Mn1 P2 Pd1 Zr4 (Pm) by PBEsol+SOC -> electronic DOS in a window of about ±0.2 eV centered on the Fermi energy 0.737 states/eV per atom, largest single-site spin moment (m_max) 2.231 μB, largest single-atom μ_orb (magnitude) 0.011 μB
C5H5NO3 (P-1) by LDA -> theoretical bandgap energy 3.34 eV
Cd6Rh2Pt (P-3m1) by r2SCAN (remark: doubtful) -> c 8.684 Å, mean first-shell distance ⟨R⟩ for the Cd site 2.999 Å
BaCa2Sn4 (Immm) by AM05 -> formation energy per atom -0.63 eV/atom